First-principles data

gaseous MnH(CO)5, name: pentacarbonylhydridomanganese by ωB97M-V//ωB97X-D3(BJ) (remark: not checked against measurements; far from the other functionals) -> VDE of the anion 1.69 eV
gaseous CH2NHMe, name: methylaminomethyl radical by PBE0-D3(BJ)//ωB97X-D3(BJ) (remark: not checked against measurements; more diffuse functions might bind the anion more; the ion is at best metastable) -> VDE of the anion -0.06 eV
gaseous Cu(acac)(NCMe), name: (acetonitrile)(acetylacetonato)copper by ωB97M-V//ωB97X-D3(BJ) (remark: not checked against measurements; the ion is at best metastable) -> VDE of the anion 1.09 eV
gaseous MoCl(CO)2, name: dicarbonylchloromolybdenum by B2GP-PLYP-D3(BJ)//ωB97X-D3(BJ) (remark: not checked against measurements) -> VDE of the anion 3.08 eV
gaseous CH2BrI, name: bromoiodomethane by ωB97M-V//ωB97X-D3(BJ) (remark: not checked against measurements; spin-contaminated) -> VDE of the anionic complex of weakly interacting fragments 3.18 eV
gaseous VO2(OH), name: hydroxodioxovanadium by ωB97M-V//ωB97X-D3(BJ) (remark: not checked against measurements; unsure, as CCSD(T) disagrees; the double hybrid and the other functionals disagree) -> VDE of the anion 2.91 eV
gaseous VI, name: vanadium monoiodide by B2GP-PLYP-D3(BJ)//ωB97X-D3(BJ) (remark: not checked against measurements; a ground state's spin is unsure; probably a little low, as the bonds to iodine come out too short) -> VDE of the anion 1.28 eV
gaseous HfCl(NH2), name: amidochlorohafnium by r2SCAN-D4//ωB97X-D3(BJ) (remark: not checked against measurements) -> VDE of the anion 0.87 eV
gaseous ReS, name: rhenium monosulfide by B2GP-PLYP-D3(BJ)//ωB97X-D3(BJ) (remark: not checked against measurements; includes a large, rough spin-orbit shift) -> VDE of the anion 2.08 eV
gaseous CoF2Cl, name: chlorodifluorocobalt by PBE0-D3(BJ)//ωB97X-D3(BJ) (remark: not checked against measurements; not a one-electron transition, so may not be a spectrum's first strong band) -> VDE of the anion 4.41 eV
gaseous WO2I, name: iododioxotungsten by ωB97M-V//ωB97X-D3(BJ) (remark: not checked against measurements; spin-contaminated; probably a little low, as the bonds to iodine come out too short) -> VDE of the anion 2.75 eV
gaseous CuCp(C2Me2), name: (2-butyne)(cyclopentadienyl)copper by B2GP-PLYP-D3(BJ)//ωB97X-D3(BJ) (remark: not checked against measurements; the ion is at best metastable) -> VDE of the anion 1.96 eV
gaseous SiEt2Cl2, name: dichlorodiethylsilane by CCSD(T)//ωB97X-D3(BJ) (remark: not checked against measurements; the ion is at best metastable) -> VDE of the anion 2.13 eV
gaseous CHFBrI, name: bromofluoroiodomethane by ωB97M-V//ωB97X-D3(BJ) (remark: not checked against measurements; spin-contaminated) -> VDE of the anionic complex of weakly interacting fragments 3.37 eV
gaseous B(SiH3), name: (silyl)boron by r2SCAN-D4//ωB97X-D3(BJ) (remark: not checked against measurements) -> VDE of the anion 1.25 eV
gaseous TaOCl, name: chlorooxotantalum by r2SCAN-D4//ωB97X-D3(BJ) (remark: not checked against measurements) -> VDE of the anion 1.84 eV
gaseous TiCl(NH3), name: amminechlorotitanium by ωB97M-V//ωB97X-D3(BJ) (remark: not checked against measurements; spin-contaminated) -> VDE of the anion 0.67 eV
gaseous Fe(CO)4(SMe2), name: tetracarbonyl(dimethyl sulfide)iron by r2SCAN-D4//ωB97X-D3(BJ) (remark: not checked against measurements) -> VDE of the anionic complex of weakly interacting fragments 3.29 eV
gaseous HfBr(NMe2)3, name: bromotris(dimethylamido)hafnium by B2GP-PLYP-D3(BJ)//ωB97X-D3(BJ) (remark: not checked against measurements; the ion is at best metastable) -> VDE of the anion 0.88 eV
gaseous W(NH2)2, name: diamidotungsten by r2SCAN-D4//ωB97X-D3(BJ) (remark: not checked against measurements) -> VDE of the anion 0.52 eV
gaseous Fe(C2H4)(CO)3, name: tricarbonyl(ethylene)iron by r2SCAN-D4//ωB97X-D3(BJ) (remark: not checked against measurements; the double hybrid and the other functionals disagree) -> VDE of the anion 2.71 eV
gaseous CoH2F, name: fluorodihydridocobalt by CCSD(T)//ωB97X-D3(BJ) (remark: not checked against measurements; a structure keeps a stray imaginary mode; not a one-electron transition, so may not be a spectrum's first strong band) -> VDE of the anion 3.39 eV
gaseous SiF3(NHMe), name: trifluoro(methylamino)silane by CCSD(T)//ωB97X-D3(BJ) (remark: not checked against measurements; the ion is at best metastable) -> VDE of the anion 1.70 eV
gaseous CuCp(C2H4), name: (cyclopentadienyl)(ethylene)copper by PBE0-D3(BJ)//ωB97X-D3(BJ) (remark: not checked against measurements; the ion is at best metastable) -> vertical detachment energy (VDE) of the structurally rearranged anion 0.75 eV
gaseous ZnHI, name: hydridoiodozinc by CCSD(T)//ωB97X-D3(BJ) (remark: not checked against measurements; probably a little low, as the bonds to iodine come out too short) -> VDE of the anion 1.47 eV
gaseous FeCl, name: iron monochloride by ωB97M-V//ωB97X-D3(BJ) (remark: not checked against measurements) -> VDE of the anion 1.80 eV
gaseous HfMeF, name: fluoro(methyl)hafnium by CCSD(T)//ωB97X-D3(BJ) (remark: not checked against measurements; spin-contaminated) -> VDE of the anion 0.70 eV
gaseous hfac, name: the neutral radical of the hexafluoroacetylacetonato ligand by B2GP-PLYP-D3(BJ)//ωB97X-D3(BJ) (remark: not checked against measurements; spin-contaminated) -> VDE of the anion 4.56 eV
gaseous Mo(NtBu)2H, name: bis(tert-butylimido)hydridomolybdenum by B2GP-PLYP-D3(BJ)//ωB97X-D3(BJ) (remark: not checked against measurements; a ground state's spin is unsure; spin-contaminated) -> VDE of the anion 2.32 eV
gaseous SeH(NCO), name: hydrido(isocyanato)selenium by ωB97M-V//ωB97X-D3(BJ) (remark: not checked against measurements; spin-contaminated) -> VDE of the anion 3.38 eV
gaseous BrNO, name: nitrosyl bromide by PBE0-D3(BJ)//ωB97X-D3(BJ) (remark: not checked against measurements; not a one-electron transition, so may not be a spectrum's first strong band) -> VDE of the anionic complex of weakly interacting fragments 3.14 eV
gaseous BCl2(NEt2), name: dichloro(diethylamino)borane by r2SCAN-D4//ωB97X-D3(BJ) (remark: not checked against measurements; the ion is at best metastable) -> VDE of the anion 0.74 eV